| formula | case | functional | Cu 2p3/2 core-level binding energy (CLBE, Fermi-level reference, aligned to one measured peak) [eV] | Cu 2p3/2 binding energy shift relative to the substrate peak [eV] |
|---|---|---|---|---|
| Cu(111) (clean surface) | surface Cu atom (bonded to 9 Cu, and to 2 C of the adsorbate; 0.1 Å above the adsorbate-free surface's top heavy atom; one of 2 alike) beside intact adsorbed C2H2, areal coverage of 1.14 per square nanometer | RPBE ΔSCF on r²SCAN+rVV10 geometries | 932.86 | 0.05 |